Calculations on TS2 for In–O cleavage in In(OH)$_{2}$(H$_{2}$O)-OIn(OH)$_{2}$(H$_{2}$O) (In$_{2}$O$_{3}$ cluster model) by HF + H$_{3}$O⁺ in water (3 further explicit waters, etchant at 1 mol/L, its parts already together, a path on which the metal first binds the new group; at this point: 2 H transfers) with B3LYP-D4/C-PCM yield a In-O distance (bond to the leaving group) of 2.301 Å and a magnitude of the imaginary frequency of 563 cm-1.